Simulation summary

[WC] ScAu5(10-10) surface (P-62m, No. 189), film 17.3 angstroms in thickness: work function = 4.73 eV
[r²SCAN+D3(BJ)-ATM] Ti6CO2(001) surface (Pnnm, No. 58), film 8.9 angstroms in thickness: work function = 3.13 eV